{"compound": "the reaction Rh(acac)(CO)2(g) + 1/2 BH3(g) → Rh(s) + 1/2 BH2OC(CH3)(CHC(CH3)(O))(g) + 2 CHCOH(g) + 1/2 CO2(g)", "system": "acac: acetylacetonate", "method": "ωB97M(2) with measured sublimation enthalpies", "remark": "the same calculation in ωB97M-V missed its lab check", "reaction enthalpy at 298 K [eV]": 4.01}
{"compound": "reaction Ir(EtCp)(cod)(g) + AlCl3(g) + 6 H2(g) → IrAl(s) + 15/2 C2H4(g) + 3 HCl(g)", "system": "cod: 1,5-cyclooctadiene", "method": "ωB97M-V with measured sublimation enthalpies and rev-vdW-DF2's formation energy of the solid", "remark": "this method missed its lab check", "reaction enthalpy at 298 K [eV]": 3.74}
{"compound": "the reaction NbBr5(g) + 7 SiH4(g) → NbSi2(s) + 5 SiH3Br(g) + 13/2 H2(g)", "method": "ωB97M(2) with measured sublimation enthalpies and rev-vdW-DF2's formation energy of the solid", "remark": "the same calculation in ωB97M-V missed its lab check", "reaction enthalpy at 298 K [eV]": -2.86}
{"compound": "reaction IrF6(g) + 2 NH3(g) → Ir(s) + N2(g) + 6 HF(g)", "method": "ωB97M-V with measured sublimation enthalpies", "remark": "this method missed its lab check", "reaction enthalpy at 298 K [eV]": -6.31}
{"compound": "reaction Ru(C2H5)Cp(CO)2(g) + 7 (CH3)2NNH2(g) → Ru(s) + 7 CH3NCH2(g) + 7 HCN(g) + 2 CO(g) + 12 H2(g)", "method": "ωB97M(2) with measured sublimation enthalpies", "remark": "the same calculation in ωB97M-V missed its lab check", "reaction enthalpy at 298 K [eV]": 10.50}
{"compound": "reaction Mo(acac)3(g) + 3/2 SiH(CH3)3(g) → Mo(s) + 3 CH3CHCHC(CH3)O(g) + 3/2 SiH2(CH3)2(g) + 3/2 CO2(g)", "system": "acac: acetylacetonate", "method": "ωB97M-V with measured sublimation enthalpies", "remark": "this method missed its lab check", "reaction enthalpy at 298 K [eV]": 2.67}
{"compound": "the reaction WCl6(g) + 5/2 Si2H6(g) → WSi2(s) + 3 SiCl2(g) + 15/2 H2(g)", "method": "ωB97M(2) with measured sublimation enthalpies and rev-vdW-DF2's formation energy of the solid", "remark": "the same calculation in ωB97M-V missed its lab check", "reaction enthalpy at 298 K [eV]": -1.68}
{"compound": "reaction 7 AlH3(N(CH3)3)(g) + TiBr4(g) → Al3Ti(s) + 4 AlH2Br(g) + 7 N(CH3)3(g) + 13/2 H2(g)", "method": "CCSD(T) with measured sublimation enthalpies and rev-vdW-DF2's formation energy of the solid", "reaction enthalpy at 298 K [eV]": 2.59}
{"compound": "reaction Co(CH2CHCH2)(CO)3(g) + 2 SiHCl3(g) + 1/2 H2(g) → CoSi(s) + SiCl4(g) + 3/2 C2H4(g) + 3 CO(g) + 2 HCl(g)", "method": "ωB97M(2) with measured sublimation enthalpies and rev-vdW-DF2's formation energy of the solid", "remark": "the same calculation in ωB97M-V missed its lab check", "reaction enthalpy at 298 K [eV]": 4.23}
{"compound": "the reaction 3 Ni(acac)2(g) + AlCl3(g) + 9/2 H2(g) → Ni3Al(s) + 6 CH3CCC(CH3)O(g) + 3 HCl(g) + 6 H2O(g)", "system": "acac: acetylacetonate", "method": "ωB97M(2) with measured sublimation enthalpies and rev-vdW-DF2's formation energy of the solid", "remark": "the same calculation in ωB97M-V missed its lab check", "reaction enthalpy at 298 K [eV]": 12.76}
{"compound": "reaction MoH2Cp2(g) + 5 SiH2Cl2(g) → MoSi2(s) + 3 SiCl2(g) + 5 C2H2(g) + 4 H2(g) + 4 HCl(g)", "method": "CCSD(T) with measured sublimation enthalpies and rev-vdW-DF2's formation energy of the solid", "reaction enthalpy at 298 K [eV]": 14.86}
{"compound": "reaction 3 Rh(acac)3(g) + 4 SiH4(g) → Rh3Si4(s) + 9 CH3CCH(g) + 9 CH2CO(g) + 7/2 H2(g) + 9 H2O(g)", "system": "acac: acetylacetonate", "method": "ωB97M-V with measured sublimation enthalpies and rev-vdW-DF2's formation energy of the solid", "remark": "this method missed its lab check", "reaction enthalpy at 298 K [eV]": 17.78}
{"compound": "reaction Ni(tmeda)Cl2(g) + 2/3 Si3H8(g) → NiSi(s) + tmeda(g) + SiCl2(g) + 8/3 H2(g)", "system": "tmeda: tetramethylethylenediamine", "method": "CCSD(T) with measured sublimation enthalpies and rev-vdW-DF2's formation energy of the solid", "reaction enthalpy at 298 K [eV]": -0.01}
{"compound": "reaction NiCp2(g) + 3 SiH2I2(g) → NiSi2(s) + SiI2(g) + 5 C2H2(g) + 2 H2(g) + 2 HI(g) + 2 I(g)", "method": "ωB97M-V with measured sublimation enthalpies and rev-vdW-DF2's formation energy of the solid", "remark": "this method missed its lab check", "reaction enthalpy at 298 K [eV]": 13.45}
{"compound": "reaction 1/2 [RhCl(CO)2]2(g) + 4/3 SiH3CH3(g) → RhSi(s) + 1/3 SiHCl3(g) + 2 CO(g) + 11/6 H2(g) + 4/3 CH3(g)", "method": "CCSD(T) with measured sublimation enthalpies and rev-vdW-DF2's formation energy of the solid", "reaction enthalpy at 298 K [eV]": 0.96}
{"compound": "the reaction 3 Ir(CH2CHCH2)3(g) + 5 SiH3CH3(g) → Ir3Si5(s) + 9 CH3CHCH2(g) + 5/2 C2H4(g) + 11/2 H2(g)", "method": "ωB97M(2) with measured sublimation enthalpies and rev-vdW-DF2's formation energy of the solid", "remark": "the same calculation in ωB97M-V missed its lab check", "reaction enthalpy at 298 K [eV]": -4.95}
{"compound": "reaction 2 Al(CH3CH(CH2)CH3)3(g) + RhCp(CO)2(g) → RhAl(s) + AlCp(g) + 6 CH3C(CH2)CH3(g) + 2 CO(g) + 3 H2(g)", "method": "ωB97M-V with measured sublimation enthalpies and rev-vdW-DF2's formation energy of the solid", "remark": "this method missed its lab check", "reaction enthalpy at 298 K [eV]": 2.87}
{"compound": "reaction of gaseous TaF5 with 13/4 SiH3N(CH3)2(g) to give solid TaSi2, 5/4 SiF4(g), 13/4 CH3NCH2(g) and 13/2 H2(g)", "method": "CCSD(T) with measured sublimation enthalpies and rev-vdW-DF2's formation energy of the solid", "reaction enthalpy at 298 K [eV]": 0.74}
{"compound": "reaction Ni(CH2CHCH2)Cp(g) + 13/5 Al(C2H5)3(g) → NiAl(s) + 8/5 Al(C2H5)2Cp(g) + 23/5 C2H4(g) + 33/10 H2(g)", "method": "CCSD(T) with measured sublimation enthalpies and rev-vdW-DF2's formation energy of the solid", "reaction enthalpy at 298 K [eV]": 1.85}
{"compound": "overall reaction TaBr5(g) + 5 Al(CH3)3(g) → Ta(s) + 5 Al(CH3)2Br(g) + 5 CH3(g)", "method": "ωB97M(2) with measured sublimation enthalpies", "remark": "the same calculation in ωB97M-V missed its lab check", "reaction enthalpy at 298 K [eV]": 6.40}
{"compound": "reaction Pt(CH3)2(CO)2(g) + SiH3CH3(g) → PtSi(s) + 2 CO(g) + 3/2 H2(g) + 3 CH3(g)", "method": "CCSD(T) with measured sublimation enthalpies and rev-vdW-DF2's formation energy of the solid", "reaction enthalpy at 298 K [eV]": 3.60}